First-principles data

At the DFT (LDA) level, a (110) film of PtFe (about 8 Å thick, with Co for the outermost Fe) shows a net moment of 1.35 μB/atom.
At the DFT (r2SCAN) level, Na<sub>2</sub>CoRuO<sub>4</sub> (No. 12) shows a net moment of 0.62 μB/atom.
According to DFT-PBEsol, Co<sub>3</sub>Ir (No. 221) has a net moment of 0.89 μB/atom.
According to DFT-PBE, the (100) surface of Ni2Cu (I4/mmm) (3.7 Å film) has a net moment of 0.45 μB/atom.
According to DFT-PBEsol, WTi<sub>2</sub>VO<sub>8</sub> (No. 21) has a net moment of 0.20 μB/atom.
At the DFT-PBEsol level, the (10-10) surface of L11 NiCu (R-3m) (3.6 Å film) (remark: doubtful) shows a net moment of 0.24 μB/atom.
According to DFT-PBE, Ni4Mn3Al (Im-3m) has a net moment of 1.61 μB/atom.
According to DFT-PBEsol, the (100) surface of TiVO4 (I-4m2) (3.8 Å film) has a net moment of 0.14 μB/atom.